First-principles data

crystal & space group & system & functional & remark & result \\
\hline
monoclinic ZrO2 & P21/c & Ti on Zr's site next to interstitial F & HSE & Ti_Zr–F_i(+1) can rearrange into a lower defect; Ti_Zr–F_i(+1) is lower with its parts further apart; the host may rearrange around Ti_Zr–F_i(+1); a lower state of Ti_Zr–F_i(+1) may be missing; the host may rearrange around Ti_Zr–F_i(0); Ti_Zr–F_i can rearrange into a lower defect & (1+/0) defect level above the top of the valence band 0.46 eV; (1+/0) defect level below the bottom of the conduction band 4.74 eV \\
majindeite (Mg₂Mo₃O₈) & - & Al_Mg defect, 2b position, (x, y, z) = (1/3, 2/3, 0), growth chemical potentials giving the defect its lowest E_form & r2SCAN with HSE06 band edges & further charges may be stable & formation energy in the +1 charge state with the Fermi level at the valence band maximum -1.95 eV \\
LaRu₂Al₂B & P4/mmm & (001) surface, terminated by a half layer of La, with Al beneath & r²SCAN & - & mean of the two principal surface stresses (tension positive) 1.4 N/m \\
Ti₂WO₆ & P3̄1m & (101̄1) surface, O-terminated, with O and Ti beneath & r²SCAN & - & work function 4.22 eV \\
CuTaO3 & C2/m & (11-1) surface, ending in Cu over O & r²SCAN & - & change in distance of the outermost Cu atoms from the slab midplane on relaxation -0.70 Å \\
MgCd₂ZnTe₄ & I4̄ & (110) surface, CdZnTe₂-terminated, with Te beneath, from the bulk band edges & HSE & - & electron affinity (EA) 3.82 eV \\
Cu₂ZnSn₀.₆₂₅Ge₀.₃₇₅S₄ & Pmn2₁ & randomly mixed alloy & r²SCAN & - & ΔH_mix 3.2 meV atom⁻¹; alloy interaction parameter 0.110 eV per shared site; density ρ 4.53 g/cm³; V/V_Vegard − 1 0.0 % \\
CoPt₅ & Cmmm & - & r²SCAN & - & first-neighbor distance r(Co–Pt) 2.70 Å; nearest-neighbour Pt–Pt distance 2.71 Å \\
WMo₃ & P4/mmm & (110) surface, WMo₃-terminated, with WMo₃ beneath & r²SCAN & - & surface formation energy 3.14 J m⁻² \\
In₃AlN₄ & Cm & Sn_In defect, Wyckoff 2a, (x, y, z) = (0.49, 0, 0.49), μi fixed by the compound's decomposition products & r2SCAN with HSE06 band edges & Its formation energy is below zero at every Fermi level, so either the crystal takes up this defect in bulk, or a competing phase that would limit it isn't listed & formation energy in the +1 charge state with the Fermi level at the valence band maximum -1.55 eV; formation energy in the 0 charge state with the Fermi level at the valence band maximum -0.15 eV \\
Ti₂Mo₂Ru & I4/mmm & (101) surface, terminated by a half layer of Ru, with Mo beneath & r²SCAN & - & surface formation energy 3.19 J m⁻² \\
double perovskite LiSm₂OsO₆ & - & (011) surface, terminated by a half layer of Li, with O beneath & r²SCAN & 4f levels left out & height of occupied surface states above the valence-band maximum (VBM) 0.12 eV; mean of the two principal surface stresses (tension positive) -0.2 N/m \\
Ca₂InRhO₆ & P2₁/c & (001) surface, O-terminated, with Ca₂O beneath, from the bulk band edges & HSE & - & ionization energy 5.05 eV \\
K₃Na₂SnP₃ & Cmce & Vac_Na defect, Wyckoff position 8d at (0.08, 0, 0), chemical potential limit that minimizes the defect formation energy & r2SCAN+rVV10 with HSE06 band edges & further charges may be stable & E_form (EF at midgap) 0.93 eV \\
NaGdSe₂ & R3̄m & (101̄4) surface, NaGdSe₂-terminated, with NaGdSe₂ beneath, from the bulk band edges & HSE & - & electron affinity (EA) 2.91 eV \\
Ba3Al(BO3)3 & R-3 & Ba vacancy, in the growth that favours it most & r2SCAN with HSE06 band edges & - & E_form (EF at midgap) -0.03 eV \\